Calculated properties

- tetragonal Cd4 Hf1 Ir5 (P4/mmm, #123): PBEsol density of electronic states g(E) within roughly 0.2 eV on either side of the Fermi level 0.633 states/eV per atom
- rhombohedral Ag1 I6 Mn1 Sn1 Tl1 (R3, #146): MACE-MPA-0 (machine-learned potential) enthalpy of formation -0.57 eV/atom
- rhombohedral Ag1 Br6 Cu1 Ir1 (R3, #146), -2.4% biaxial strain in the (0001) plane: r²SCAN+D3(BJ) out-of-plane strain normal to (0001) 2.296 %
- monoclinic As2 Be1 (C2/c, #15), at 8 GPa: r2SCAN orientationally averaged effective hole mass (harmonic average) 0.191 m_0